crystal & space group & method & remark & formation energy from the elements [eV atom⁻¹] \\
\hline
trigonal Nb2SSe7W2 & P3m1 & PBE & doubtful: it includes the strain energy of another functional's geometry & -0.7 \\
orthorhombic CN3Ta2Ti2 & Pmm2 & PBE & - & -1.2 \\
rhombohedral AsCdHgI & R3m & PBE & - & -0.2 \\
rhombohedral AuF4Sc & R-3m & SevenNet-0 (machine-learned potential) & - & -2.6 \\
cubic GaTe8V4 & F-43m & PBEsol & - & -0.3 \\
rhombohedral CHfNNb & R3m & rev-vdW-DF2 & doubtful: it includes the strain energy of another functional's geometry & -1.3 \\
monoclinic Br7ISr4 & Cm & AM05 & - & -2.2 \\
rhombohedral Ga2Hf2InN5 & R-3m & PBE & - & -0.6 \\
TaSbSe5 & Pm & PBE & - & -0.3 \\
CdP2 & I4122 & r2SCAN & doubtful: it includes the strain energy of another functional's geometry & -0.2 \\
Ag2Cu7Sn2Bi & P3m1 & PBE & - & 0.1 \\
orthorhombic CoFePt2 & Pmmm & SevenNet-0 (machine-learned potential) & - & -0.1 \\